beta-oxalic acid | a symmetry test for polarity (on r2SCAN+D4's structure) | intrinsic ferroelectric switching field E_sw: 0.0 MV/cm
Li2BeSiS4 in No. 31 | a switching path (energies and Berry phases in r2SCAN) | intrinsic ferroelectric switching field E_sw: 57.3 MV/cm
LiUSiO5 in No. 62 | a symmetry test for polarity (on r2SCAN's structure) | intrinsic ferroelectric switching field E_sw: 0.0 MV/cm
MnH3AsO6 in P63 | a switching path (energies and Berry phases in r2SCAN+rVV10) | intrinsic ferroelectric switching field E_sw: 9.0 MV/cm
aluminum oxyhydroxide in No. 160 | a switching path (energies and Berry phases in r2SCAN+rVV10) | intrinsic ferroelectric switching field E_sw: 7.2 MV/cm
chromium oxyhydroxide in No. 31 | a switching path (energies and Berry phases in r2SCAN+rVV10) | intrinsic ferroelectric switching field E_sw: 18.1 MV/cm
Li2CdMnF6 in R3 | a switching path (energies and Berry phases in r2SCAN+U) | intrinsic ferroelectric switching field E_sw: 41.6 MV/cm
gamma-silver sulfide iodide | a switching path (energies and Berry phases in r2SCAN+rVV10) | intrinsic ferroelectric switching field E_sw: 14.4 MV/cm
potassium metasilicate in No. 63 | a symmetry test for polarity (on r2SCAN+rVV10's structure) | intrinsic ferroelectric switching field E_sw: 0.0 MV/cm
Fe3CrO4(OH)4 in No. 160 | a switching path (energies and Berry phases in r2SCAN+rVV10) | intrinsic ferroelectric switching field E_sw: 12.4 MV/cm
CdSnF4 in No. 7 | a switching path (energies and Berry phases in r2SCAN+rVV10) | intrinsic ferroelectric switching field E_sw: 246.1 MV/cm
BiGaO3 in Cm | a switching path (energies and Berry phases in r2SCAN) | intrinsic ferroelectric switching field E_sw: 30.7 MV/cm
potassium sodium niobate in No. 146 | a switching path (energies and Berry phases in r2SCAN+rVV10) | intrinsic ferroelectric switching field E_sw: 2.9 MV/cm
CsZnCl3 in No. 38 | a switching path (energies and Berry phases in r2SCAN+rVV10) | intrinsic ferroelectric switching field E_sw: 35.0 MV/cm
NaSb3F10 in No. 173 | a switching path (energies and Berry phases in r2SCAN) | intrinsic ferroelectric switching field E_sw: 120.8 MV/cm
AlGeF5 in No. 4 | a switching path (energies and Berry phases in r2SCAN) | intrinsic ferroelectric switching field E_sw: 46.0 MV/cm